Computed values

At the r²SCAN+U level, Ti5O8 (Cmcm) shows a bulk modulus K of 144 GPa.

At the r²SCAN+rVV10 level, ordered LaSb0.8P0.2 (R3m) shows a net magnetization of 0.00 μB per atom.

At the r²SCAN level, CoMnN2 (I-42d) shows a net magnetization of 0.00 μB per atom.

At the r²SCAN+rVV10 level, Pt2Se (P42/nnm) (spin-restricted) shows an E_f of 0.05 eV per atom.